Computed values

The reaction O-[C4H12NSi]* + Mo(NtBu)2(NMe2)2 → O-Mo(NtBu)2(NMe2)* + [C4H12NSi]NMe2 (Mo(NtBu)2(NMe2)2 = bis(tert-butylimido)bis(dimethylamido)molybdenum) at a full inhibitor layer of bis(dimethylamino)dimethylsilane (bound by SiMe2(NMe2)2 + H* → SiC4H12N* + C2H7N; 2.1 per nm²) on amorphous SiO2 with 4.1 OH per nm² (1.45 nm² cell, gas at 10 Pa) was studied in transition-state theory on optB88-vdW//r²SCAN+rVV10 (remark: not checked against measurements; from a constrained structure, not a true saddle; one patch of a glass that a learned potential made; the slab has a lower form; with estimated vibrations), where its log10 of the rate constant of the reaction from the adsorbed state in s⁻¹ (250 °C) equals -12.7.